Simulation summary

Ru-V-Ga compound Ru2VGa [Fm-3m, no. 225] | r2SCAN | K/μ: 1.99 | vl: 6.59 km/s | transverse sound velocity: 3.61 km/s | average speed of sound: 4.03 km/s | TD: 506 K | lower limit of lattice thermal conductivity: 1.4 W/m-K
C36H16F10O2 [P-1] | r2SCAN+rVV10 | theoretical band-gap energy: 1.87 eV
Ca4Pt7Ge6 (calcium platinum germanide) [Im-3m, no. 229] | r2SCAN | enthalpy of formation: -0.89 eV per atom
Mg-Pt-Au compound Mg2Pt9Au [P4/mmm, no. 123] | r2SCAN | ratio of absorption cross-section to particle volume for a small sphere suspended in water at wavelengths of 400 to 700 nm: 16 μm²/μm³ | ratio of absorption cross-section to particle volume for a small sphere suspended in water at wavelengths of 700 to 1350 nm: 2.9 μm²/μm³